Simulation summary

monoclinic SnGeSeTe (P21/m, No. 11), two-dimensional (2D) nanosheet, 4 layers by HSE06@PBE -> theoretical minimum vertical band gap 1.026 eV